Calculated properties

ScAlGaN3 in P3m1 by PET-OMat-S+D3(BJ) (machine-learned potential) (remark: without LO-TO splitting) → highest zone-center phonon frequency 701 cm⁻¹
TiSi2C3 in P3m1 by mBJ → mean electron effective mass 0.65 electron masses
GaBNP in P3m1 by LDA → volume 11.6 Å³ per atom
ordered Ge0.125Si0.875 in P-4m2 by HSE06@PBE → calculated band gap 1.07 eV